compound; system; theory; remark; result
thermal atomic layer deposition of ZrAl3 on the Al-terminated D0₂₃ ZrAl3(110) surface from ZrF4 followed by Al(CH3)3; doses: 10 Pa for 2 s then 100 Pa for 10 s, with 5 s purges; a mean-field microkinetic model on r²SCAN+rVV10//rev-vdW-DF2 (worse than guessing on published processes); "this model missed its lab check; saturation is unsure, as dense layers rebuild the surface; the cycles deposit an excess of the co-reactant's metal, with solid C favoured; the co-reactant alone keeps depositing its own metal; not yet steady"; "net number of Al atoms deposited per unit area per cycle at 400 °C 44 atoms/nm²; net number of Zr atoms deposited per unit area per cycle at 400 °C 0.00 atoms/nm²"
thermal ALD of CuAl2 on Al/Cu-terminated θ-CuAl2(101) from [Cu(iPr-amd)]2, then Al(CH3CH(CH2)CH3)3; doses: 10 Pa for 2 s then 100 Pa for 10 s, with 5 s purges, iPr-amd: N,N'-diisopropylacetamidinate; a mean-field microkinetic model on rev-vdW-DF2 (worse than guessing on published processes); "this model missed its lab check; growth from the precursor alone may be false; the precursor already loosens a ligand as it lands; the model has no sink for the precursor's carbon, so any that stays limits growth; saturation is unsure, as dense layers rebuild the surface; growth, off the film's composition, with solid AlN favoured; the amount may depend on the film's assumed reach; the co-reactant alone keeps depositing its own metal; not yet steady"; "net number of Al atoms deposited per unit area per cycle at 100 °C 3.9 atoms/nm²; net number of Cu atoms deposited per unit area per cycle at 100 °C 4.9 atoms/nm²"
CpCo(CO)2/purge/AlH(CH3)2/purge sequence for thermal CoAl ALD on the Al/Co-terminated CoAl(110) substrate; doses: 10 Pa for 2 s then 100 Pa for 10 s, with 5 s purges; a mean-field microkinetic model on rev-vdW-DF2 (worse than guessing on published processes); "this model missed its lab check; the model has no sink for the precursor's carbon, so any that stays limits growth; no growth of CoAl, with solid C favoured; that may be false, as this functional puts deposition too far uphill; not yet steady"; "net number of Al atoms deposited per unit area per cycle at 200 °C 0.0082 atoms/nm²; net number of Al atoms deposited per unit area per cycle at 400 °C 0.021 atoms/nm²"
thermal ALD of CuAl on Al/Cu-terminated η2-CuAl(001) (axes b < c < a) from [Cu(Me-amd)]2, then AlCl3, then H2; doses: 10 Pa for 2 s then 100 Pa for 10 s then 100 Pa for 10 s, with 5 s purges, Me-amd: N,N'-dimethylacetamidinate; a mean-field microkinetic model on optB88-vdW//rev-vdW-DF2 (worse than guessing on published processes); "this model missed its lab check; growth from the precursor alone may be false; the precursor already loosens a ligand as it lands; the model has no sink for the precursor's carbon, so any that stays limits growth; saturation is unsure, as dense layers rebuild the surface; unlimited, CVD-like growth from an endless supply of gas, off the film's composition, with solid C favoured"; "net number of Al atoms deposited per unit area per cycle at 400 °C 0.00 atoms/nm²; net number of Cu atoms deposited per unit area per cycle at 400 °C 140 atoms/nm²"
thermal ALD of NiAl on Al/Ni-terminated NiAl(110) from Ni(iPr-amd)2, then Al(CH3)2Cl, then H2; doses: 10 Pa for 2 s then 100 Pa for 10 s then 100 Pa for 10 s, with 5 s purges, iPr-amd: N,N'-diisopropylacetamidinate; a mean-field microkinetic model on rev-vdW-DF2 (worse than guessing on published processes); "this model missed its lab check; the precursor already loosens a ligand as it lands; the model has no sink for the precursor's carbon, so any that stays limits growth; self-limited growth, with solid AlN favoured"; "net number of Al atoms deposited per unit area per cycle at 200 °C 0.38 atoms/nm²; net number of Ni atoms deposited per unit area per cycle at 200 °C 0.28 atoms/nm²"